Simulation summary

With DFT-PBEsol, we obtain for a neutral Al vacancy (next to 2 As and 2 P) in GaAl3P2As2 (P-4m2) (32-atom cell) an average outward relaxation of the first-neighbor shell around the defect of -0.132 Å and a maximum atomic displacement in the host lattice of 0.236 Å.

With DFT-r2SCAN, we obtain for orthorhombic In$_4$TeS$_3$ (Fmm2, No. 42) an E$_f$ of -0.52 eV atom⁻¹.

With DFT-r2SCAN, we obtain for a neutral B interstitial in Zr4CuC2 (Cmcm) (28-atom cell, from the pure elements) a defect formation energy of 1.04 eV.

Calculations on Pb substituting for As in HfTiAsP (P-3m1) (1 in 8) with DFT-r2SCAN yield a substitution energy of 2.55 eV.

With DFT-r2SCAN, we obtain for tetragonal W$_4$Pt$_4$Ag$_3$Au (I4mm, No. 107) a density of states N(E) averaged over approximately E$_F$ ± 0.4 eV of 0.406 states/eV per atom and a mixing energy relative to WPtAg and WPtAu in the P4/nmm structure of -10.83 meV/atom.

With DFT-PBEsol, we obtain for SrZr2Pt2 (I4/mmm) a density of states N(E) averaged over approximately E$_F$ ± 0.4 eV of 0.567 states/eV per atom.

With r2SCANh, we obtain for RbYIn2I6 (R3) a calculated largest eigenvalue gap in the neighborhood of the Fermi level of 3.252 eV and a calculated HOMO-LUMO gap of 3.252 eV.

With DFT-r2SCAN, we obtain for Li on the Mn site in L12 MnPt$_3$ (1 in 8) a density of states N(E) averaged over approximately E$_F$ ± 0.4 eV of 0.712 states/eV per atom, a spin polarisation of the electronic states near the Fermi level of 14.20 %, a net spin magnetic moment per cell of 31.89 Bohr magnetons and a max. atomic spin moment m$_s$ of 4.147 Bohr magnetons.